RPBE//rev-vdW-DF2 gives the reaction MoO2Br2* + Al* → MoO2Br* + AlBr* on Mo(111) an activation barrier from reactants adsorbed at infinite separation of 0.75 eV.
r²SCAN+rVV10//rev-vdW-DF2 predicts that the surface reaction H2O* + Br* ⟶ HBr* + OH* on the W(110) slab (remark: the same calculation in rev-vdW-DF2 missed its lab check) has an activation barrier from reactants adsorbed at infinite separation of 1.41 eV.
optB88-vdW//rev-vdW-DF2 predicts that ZnF* + H* → Zn* + HF* on the Ir(111) surface (remark: the same calculation in rev-vdW-DF2 missed its lab check; the saddle is only one stage's, and another may be higher; DFT didn't follow the whole path; the top lies below the separated reactants or products) has an activation barrier from reactants adsorbed at infinite separation of 0.79 eV.
optB88-vdW//rev-vdW-DF2 gives the surface reaction CH3CO* + O* ⟶ CH2CO* + OH* on the Ru(0001) slab (remark: the same calculation in rev-vdW-DF2 missed its lab check; the barrier may be too low, as DFT didn't follow the whole path) an activation barrier from reactants adsorbed at infinite separation of 1.45 eV.
optB88-vdW//rev-vdW-DF2 predicts that the reaction TiI4* + AlI2* → AlI3* + TiI3* on Al-terminated γ-TiAl(110) (remark: the same calculation in rev-vdW-DF2 missed its lab check; an adsorbed state has a lower form, perhaps behind a barrier; the path may rise further; a lower minimum lies just before the saddle; only an estimate, as no saddle converged; a reactant or product has no intact minimum; further bonds break past the saddle; the top lies below the separated reactants or products) has an activation barrier from reactants adsorbed at infinite separation of -0.02 eV.
optB88-vdW//rev-vdW-DF2 predicts that the conversion of hexafluoroacetylacetonate and NH3 to hexafluoroacetylacetone (enol) and NH2 on rhodium (111) (all species adsorbed) (Hhfac: hexafluoroacetylacetone (enol), hfac: hexafluoroacetylacetonate) (remark: the same calculation in rev-vdW-DF2 missed its lab check; a lower minimum lies just before the saddle) has an activation barrier from reactants adsorbed at infinite separation of 0.83 eV.
RPBE//rev-vdW-DF2 gives the reaction Co(tmeda)Cl2* + SiI3* → Co(tmeda)Cl* + SiClI3* on Si-terminated CoSi2(111) (tmeda: tetramethylethylenediamine) (remark: close to its periodic image, so may depend on the cell's size; the path may rise further; the barrier may be far too high, as the path may not begin at the reactant's lowest pose; only an estimate, as no saddle converged) an activation barrier from reactants adsorbed at infinite separation of 2.15 eV.
rev-vdW-DF2 gives the reaction SiCH3* + H* → CH4* + Si* on Si-terminated tetragonal MoSi2(112) precovered with 14.5 O per nm² (1.24 nm² cell) (remark: this method missed its lab check on clean surfaces' barriers; the surface itself rearranges; the layer rearranges into a higher form than its reference, and a lower one may exist; the layer has a lower arrangement that the search missed; may include a further rebuilding of the surface; a lower minimum lies just before the saddle) an activation barrier from reactants adsorbed at infinite separation of 1.86 eV.
optB88-vdW//rev-vdW-DF2 gives Al(C2H5)3F* + RhF5* → Al(C2H5)2F* + Rh(C2H5)F5* on RhAl(110) (Al/Rh termination) (remark: the same calculation in rev-vdW-DF2 missed its lab check; a bond is so stretched that an adsorbate may be little more than its pieces; the barrier may be far too high, as the path may not begin at the reactant's lowest pose; the path may not begin at the reactant's pose; only an estimate, as no saddle converged; a reactant or product has no intact minimum) an activation barrier from reactants adsorbed at infinite separation of 1.81 eV.
RPBE//rev-vdW-DF2 gives the elementary step cyclo[CH2CHCHCHCHCHCHCH]* + O* -> cyclo[CHCHCHCHCHCHCHCH]* + OH* on the Cu(111) surface an activation barrier from reactants adsorbed at infinite separation of 0.44 eV.
r²SCAN+rVV10//rev-vdW-DF2 gives the elementary step TiI2* + H* → TiI* + HI* on N/Ti-terminated TiN(100) (remark: the same calculation in rev-vdW-DF2 missed its lab check; the saddle is mainly another motion than the bond's breaking) an activation barrier from reactants adsorbed at infinite separation of 2.75 eV.
optB88-vdW//rev-vdW-DF2 predicts that the elementary step MoI2(ads) + H(ads) → MoI(ads) + HI(ads) on the Si-terminated (110) surface of Mo3Si (remark: the same calculation in rev-vdW-DF2 missed its lab check; probably too high; only an estimate, as no saddle converged) has an activation barrier from reactants adsorbed at infinite separation of 1.69 eV.
rev-vdW-DF2 predicts that the reaction CoH* + H* → Co* + H2* on Al/Co-terminated CoAl(110) (remark: this method missed its lab check; the program warned about an electronic state; probably too high; only an estimate, as no saddle converged) has an activation barrier from reactants adsorbed at infinite separation of 1.05 eV.
RPBE//rev-vdW-DF2 gives Si3H8(ad) + F(ad) → SiH3SiH2SiH2(ad) + HF(ad) on TiSi2(021) (C49 phase, Si termination, a < c < b) (remark: an adsorbate has partly split; the surface itself rearranges; a lower path, on which other bonds change too, may exist; a much lower path may exist) an activation barrier from reactants adsorbed at infinite separation of 2.29 eV.
optB88-vdW//rev-vdW-DF2 predicts that the reaction Al(CH3CH(CH2)CH3)3* + Ni(tmeda)Cl2* → Al(CH3CH(CH2)CH3)3Cl* + Ni(tmeda)Cl* on Al/Ni-terminated NiAl(110) (tmeda: tetramethylethylenediamine) (remark: the same calculation in rev-vdW-DF2 missed its lab check; only an estimate, as no saddle converged; the top lies below the separated reactants or products) has an activation barrier from reactants adsorbed at infinite separation of -0.04 eV.
r²SCAN+rVV10//rev-vdW-DF2 predicts that the reaction TaCl5* + AlCl3* → AlCl4* + TaCl4* on the Al-terminated Al3Ta(110) surface (remark: the same calculation in rev-vdW-DF2 missed its lab check; close to its periodic image, so may depend on the cell's size; the barrier may be too low, as DFT didn't follow the whole path) has an activation barrier from reactants adsorbed at infinite separation of 0.82 eV.